Computed values

Q: What does DFT (r2SCAN) give for Ag2 Ba1 Ca2 Ga2 (No. 166)?
A: The density is 4.762 g cm⁻³, the mean distance to the closest neighbouring atom is 2.929 angstrom, the cell parameter a is 4.641 angstrom, the length of lattice vector c is 32.11 angstrom and the Ag-site bond length averaged over the 3 nearest neighbours is 2.682 angstrom.

Task: estimate the rSCAN result for Fe1 Hg1 Pt6 (No. 123) (at the lattice parameters of FePt6Zn).
Answer: net magnetization 0.6 Bohr magnetons per atom